Computed values

ωB97M-V//r2SCAN+rVV10 gives the reaction Si-H* + SiH3(NiPr2) → Si-SiH3* + HNiPr2 (ligand exchange on a hydrogen-ended surface) on Si(110):H with one H bonded to each outermost Si (periodic surface cell, 1.25 nm²) (remark: not checked against measurements) an E_ads before reaction (negative = bound) of -0.56 eV, a reaction energy after desorption of the gaseous product, relative to the separated reactants of 0.13 eV, a ΔE_rxn from the separated reactants to the adsorbed products, prior to desorption of -0.26 eV and an E_des of the gaseous product of 0.39 eV.
HSE06-D3(BJ)//r2SCAN+rVV10 with a ωB97M-V cluster correction predicts that the etch step (*Ge)2(*GeF)GeF + NH3(g) → (*Ge)2(*GeF)Ge(NH2) + HF(g) (NH3 replacing F) on Ge(100)-(2×1), with one F on each dimer atom (1.28 nm² cell) (remark: not checked against measurements) has an adsorption energy E_ads before reaction (negative = exothermic) of -0.75 eV, a relative energy of the separated products (separated reactants = 0) of 0.21 eV, a ΔE (separated reactants → adsorbed products) of -0.41 eV and a desorption energy of the gas-phase product of 0.62 eV.
rev-vdW-DF2//r2SCAN+rVV10 predicts that the etch step (*O)3Si(CH3) + Cl(g) → (*O)3Si(CH2•) + HCl(g) (Cl• taking H) on α-cristobalite SiO2(101) with 4.9 single silanols per nm² (1.63 nm² cell) (remark: not checked against measurements; without the halogen atom's spin-orbit coupling) has an adsorption energy E_ads before reaction (negative = exothermic) of -0.46 eV and a relative energy of the separated products (separated reactants = 0) of 0.04 eV.
rev-vdW-DF2//r2SCAN+rVV10 predicts that the reaction N-Ta(NMe2)4* + N2H4 → N-Ta(NMe2)3(NHNH2)* + HNMe2 (co-reactant's ligand exchange; following N-H* + Ta(NMe2)5 → N-Ta(NMe2)4* + HNMe2; the grafted Ta is bonded to one NH of the surface) on (0001) face of β-Si3N4 bearing 6.0 NH2 and 6.0 NH per 100 Å² (slab area 1.50 nm² per cell) (remark: not checked against measurements) has an adsorption energy E_ads of the reactant (negative = exothermic) of -0.50 eV, a ΔE from infinitely separated reactants to infinitely separated products of 0.42 eV, an energy of reaction ΔE_r at the most favourable site studied (reactants and products both separated) of -0.39 eV, an energy of the adsorbed products relative to the separated reactants, prior to desorption of 0.34 eV and a desorption energy E_des of the gaseous product of 0.08 eV.